Simulation summary

compound & case & method & remark & electron affinity [eV] \\
\hline
ZrTe$_2$O$_8$ & nanosheet & DFT (PBEsol) & - & 6.29 \\
BiSbS$_3$ & nanosheet & DFT (PBE) & - & 5.18 \\
CdZnF$_4$ & nanosheet & HSE06@PBE & - & 4.36 \\
Ga$_2$TeSe & nanosheet, uniaxial Δa/a$_0$ = +4.5% at fixed transverse dimensions, with a the shortest lattice vector & r2SCAN meta-GGA & doubtful & 4.40 \\
PbSe & sheet, +1% uniaxial strain in its plane, at right angles to a shortest lattice vector & DFT-LDA & - & 3.56 \\
MgPbO$_2$ & nanosheet, biaxially strained in plane by +3% & PBE+D3 & doubtful & 1.73 \\
WMoO$_4$ & nanosheet & DFT (PBEsol) & - & 5.37 \\
V$_2$Se$_3$Te & nanosheet, biaxially strained in plane by +1.2% & DFT (PBE) & doubtful & 4.96 \\
MoS$_2$ & nanosheet, biaxially strained in plane by +1.5% & DFT (PBE) & - & 4.52 \\
BiBr$_3$ & nanosheet & HSE06 hybrid DFT & - & 4.20 \\
GaSe & nanosheet & DFT (PBE) & - & 4.20 \\
RuNiCl$_6$ & nanosheet, biaxially strained in plane by +1% & DFT-LDA & - & 5.86 \\